Computed values

Task: estimate the r2SCAN result for Ba2Ag3In4Ga (P-4m2).
Answer: resistivity times mean free path along worst axis 35.3 ×10⁻¹⁶ Ω m²